Computed values

Within GGA-PBE, neutral V(Al) (site 3 of 3) in BaSrAl8 [C2/m] (30-atom cell) is found to have an average nearest-neighbor outward relaxation at the defect site of -0.120 Å and a displacement d_max of the most displaced host atom of 0.226 Å.
Neutral V(In) in PtInAl [I-4m2] (under +3.6% of biaxial strain in the (001) plane, 24-atom cell) was studied in GGA-PBEsol, where its average nearest-neighbor outward relaxation at the defect site equals -0.056 Å and its displacement d_max of the most displaced host atom equals 0.158 Å.